First-principles data

| compound | space group | case | theory | mean nearest-neighbour distance [Å] | separation of the film's two opposite outermost atomic planes [Å] | closest atom–atom distance [Å] |
|---|---|---|---|---|---|---|
| (1 1 0) double perovskite MoCaBa2O6 surface | - | thickness t = 11.8 Å | DFT (r2SCAN) | 2.122 | 11.28 | 1.784 |
| (11-20) rhombohedral NiCuSeTe surface | R3m, rhombohedral | thickness t = 5.5 Å | DFT-PBEsol | 2.411 | 3.514 | 2.304 |